compound  symmetry  theory  result
potassium hexafluoropalladate(IV)  #164  r2SCAN  energy required to liberate one F2 molecule 4.31 eV per molecule; relative mass loss Δm/m_0 for the first F2 release step 12.7 %
Fe4PdF15  #5  r2SCAN+U  largest altermagnetic band splitting 0.25 eV; average altermagnetic spin splitting 0.091 eV; stabilization energy of the best altermagnetic state over the best non-altermagnetic state 8.1 meV per magnetic atom
Y3Ir2Pt2Ga4  #71  PBE  atomic volume 19.1 Å³ per atom
caesium hexafluorocobaltate(IV)  #225  HSE06  calculated direct gap E_g^dir 3.85 eV